Calculated properties

formula	symmetry	system	lab value	functional	remark	formation enthalpy [eV/atom]
MoWO6	P4mm	-	-	DFT-LDA	-	-2.41
TiVCo2Si2	P21/m	-	-	PET-OMat-S (machine-learned potential)	-	-0.71
ordered Cd0.75Zn0.25Te0.25S0.25Se0.5	No. 8	-	-	GGA-PBEsol	-	-0.53
Hf2ZrPb3O9	No. 38	-	-	MACE-MPA-0 (machine-learned potential)	-	-2.68
Ti2GeO6	C222	-	-	revPBE	-	-2.42
ordered PtNiGa1.5Al1.5	No. 6	-	-	PET-OMat-S (machine-learned potential)	-	-0.64
ordered Sc0.6In0.2Al0.2N	No. 107	-	-	GGA-PBE	doubtful: it includes the strain energy of another functional's geometry	-1.23
PdPtSi2	No. 26	-	-	PET-OMat-S (machine-learned potential)	-	-0.60
In2PO5	P-1	-	-	DFT-LDA	-	-2.16
AgNiY2Mg	No. 65	-	-	r²SCAN	doubtful: it includes the strain energy of another functional's geometry	-0.35
LaGe2TaO8	I-4m2	-	-	SevenNet-l3i5 (machine-learned potential)	-	-2.28
ordered Sc2Se0.5S2.5	-	2D slab	-	DFT-LDA	doubtful: it includes the strain energy of another functional's geometry	-1.87
Cd2HgSeTe2	P3m1	-	-	r²SCAN	-	-0.48
CuCd2ScS4	I-42m	-	-	SCAN	doubtful: it includes the strain energy of another functional's geometry	-1.04
Co2MoNb3	No. 42	-	-	GGA-PBEsol	-	-0.16
ordered Ge0.5Si0.5O2	No. 5	-	-	RPBE+D3	-	-2.08
ordered AlSb0.25P0.25As0.5	No. 6	-	-	r²SCAN	-	-0.51
ordered In0.5Al0.5N	No. 122	-	-	PET-OMAD-S (machine-learned potential)	-	-0.73
Sn2GeTe4Se2	-	sheet	-	r²SCAN	-	-0.10
low quartz (SiO2)	-	-	formation enthalpy -217.5 kcal/mol (α-quartz, rotating-bomb calorimetry)	vdW-DF	-	-2.69
Ru2PtNi	P3m1	-	-	DFT-LDA	doubtful: it includes the strain energy of another functional's geometry	0.04
AlGaInAs3	No. 25	-	-	GGA-PBEsol	-	-0.30
AgAsO2	No. 5	-	-	GGA-PBEsol	-	-0.83
ordered Ga0.5Al1.5BN3	No. 157	-	-	PET-MAD-S 1.6 (machine-learned potential)	-	-1.17